First-principles data

Within r2SCAN+rVV10, monoclinic potassium hexaiodotechnetate(IV) [P2₁/c] is found to have a splitting between the top valence band and the next same-spin band of 0.00 eV. Within r2SCAN+rVV10, CaYNi2 [R3m] is found to have an ε_2 at 0.5 eV excluding the intraband (Drude) term of 55, an ε_2 at 0.75 eV excluding the intraband (Drude) term of 35, an ε_2 at 1 eV excluding the intraband (Drude) term of 29, an ε_2 at 1.25 eV excluding the intraband (Drude) term of 24, an ε_2 at 1.5 eV excluding the intraband (Drude) term of 20 and an ε_2 at 2 eV excluding the intraband (Drude) term of 12.